Calculated properties

With r2SCAN+D3(BJ), we obtain for ScAs3S6 in R3m (remark: without LO-TO splitting) a highest-frequency Γ mode without LO–TO splitting of 381 1/cm.
Calculations on LiKSe6At2 in R3 with DFT (PBEsol) (remark: without LO-TO splitting) yield a highest-frequency Γ mode without LO–TO splitting of 351 1/cm.
With EAM (force field), we obtain for Cu3Co in R-3m (on the lattice of CoPt3) (remark: without LO-TO splitting) a highest-frequency Γ mode without LO–TO splitting of 201 1/cm.
With DFT (r2SCAN), we obtain for Zn5S2Se2Te in R3m (+1.5% biaxial strain in the (10-10) plane) (remark: without LO-TO splitting) a highest-frequency Γ mode without LO–TO splitting of 321 1/cm.
With HSEsol, we obtain for Y2TeH4 in R-3m (remark: without LO-TO splitting) a highest-frequency Γ mode without LO–TO splitting of 1176 1/cm.
With DFT (PBEsol), we obtain for Mg6NiPtPd4 in I4/mmm (+0.8% uniaxial strain along [001]) (remark: without LO-TO splitting) a highest-frequency Γ mode without LO–TO splitting of 330 1/cm.
With DFT (r2SCAN), we obtain for MnCuF6 in R-3 (remark: not the ground state; without LO-TO splitting) a highest-frequency Γ mode without LO–TO splitting of 607 1/cm.
With DFT (PBEsol), we obtain for CuNbHf in P4/nmm (remark: without LO-TO splitting) a highest-frequency Γ mode without LO–TO splitting of 223 1/cm.
With DFT (r2SCAN), we obtain for scandium oxybromide in P4/nmm (remark: without LO-TO splitting) a highest-frequency Γ mode without LO–TO splitting of 600 1/cm.
Calculations on Sn3TeSe5 in R3 (on the lattice of Pt3TeSe5) with r2SCAN+D3(BJ) (remark: without LO-TO splitting) yield a highest-frequency Γ mode without LO–TO splitting of 247 1/cm.
With hybrid DFT (HSE06), we obtain for Ga3LiAs2Te2 in P-4m2 (remark: without LO-TO splitting) a highest-frequency Γ mode without LO–TO splitting of 367 1/cm.
Calculations on Fe2BaSi2N in I4/mmm with hybrid DFT (HSE06) (remark: doubtful; without LO-TO splitting) yield a highest-frequency Γ mode without LO–TO splitting of 970 1/cm.